| Crystal | Space group | Method | Cell volume per atom [Å3/atom] |
|---|---|---|---|
| trigonal EuGeSb₂ | No. 156 | DFT-PBEsol | 32.4 |